Calculated properties

PBEsol run on monoclinic Hf3Ni2Si4 (space group C2/m, no. 12) finished: lowest optical phonon at the zone centre (negative if imaginary) = 92.59 cm⁻¹
r²SCAN+rVV10 run on A15 Ti3Ir, Ta-on-Ti substitution, 1 of 24 replaced finished: density of states within about 0.4 eV of the Fermi level = 1.177 states/eV per atom
HSE12+SOC run on tetragonal niobyl arsenate (NbAsO5) (space group P4/n, no. 85), (100) surface plane, 6.6 Å thin film finished: electron affinity = 4.65 eV
r²SCAN+SOC run on tetragonal Hf3TiC2N2 (space group P4/mmm, no. 123), neutral C vacancy (next to 6 Hf), 32-atom host supercell, chemical potentials taken from the elemental phases finished: defect formation energy = 2.22 eV
HSE06 run on tetragonal Pd2CuSn (space group P4/mmm, no. 123), neutral Cu on the Sn site, 32-atom host supercell, chemical potentials taken from the elemental phases (remark: doubtful: it includes the strain energy of another functional's geometry) finished: defect formation energy = 0.59 eV
HSE06 run on tetragonal HfMn2Pt9 (space group P4/mmm, no. 123), Ag-on-Pt substitution (site 4 of 4), 11.1% Ag-doped finished: density of states within about 0.4 eV of the Fermi level = 0.401 states/eV per atom, spin polarisation near the Fermi level = 6.41 %, net spin moment of the cell = 10.39 μB, largest spin moment on one atom = 4.431 μB
r²SCAN+rVV10 run on monoclinic zirconium(IV) molybdate (ZrMo2O8) (space group C2/m, no. 12), Sc-on-Zr substitution, 1 of 4 replaced (remark: doubtful: the cells may differ in a second way, such as a distortion that only some of them made, so their differences needn't come from the stated change) finished: lattice constant a = 10.25 Å, lattice constant b = 5.865 Å, lattice constant c = 5.597 Å, change in volume per atom = 7.053 %
r2SCAN run on trigonal FeCo4Ni(11-20) (space group P3m1, no. 156), 4.9 Å thin film finished: shortest distance between two atoms = 2.350 Å